PBEsol gives the band of the torsion of CH3 bonded to C (mixed with the skeletal bend at N bonded to two C and Hf; 2 modes per cell) at the reacting site after the step O-H* + Hf(NEt2)4 → O-Hf(NEt2)3* + HNEt2 on α-cristobalite SiO2(101) slab bearing 4.9 single silanols (≡Si-OH) per square nanometer of surface (1.6 nm² supercell) (remark: such values missed their lab check in r2SCAN+rVV10; the product may have lower forms; less sure, as it couples to atoms that were held) a mean harmonic wavenumber weighted by IR intensity of 297 cm-1.